DFT results

The reaction N-H* + MoCl5 → N-MoCl4* + HCl at a full inhibitor layer of methanesulfonic acid (bound by MeSO3H + NH2* → CH3SO3* + NH3; 3.4 per nm²) on amorphous Si3N4 film surface with NH2 and NH site densities of 4.3 and 4.3 nm⁻², respectively (1.16 nm² surface unit cell) was studied in r²SCAN+rVV10 (remark: an unconfirmed saddle; one patch of a glass that a learned potential made; the slab has a lower form), where its Bader atomic charge of the N atom taking part in the reaction, at the transition state equals -1.89 e, its Bader atomic charge of the H atom taking part in the reaction, at the transition state equals 0.44 e, its Bader atomic charge of the Mo atom taking part in the reaction, at the transition state equals 2.20 e and its Bader atomic charge of the Cl atom taking part in the reaction, at the transition state equals -0.59 e.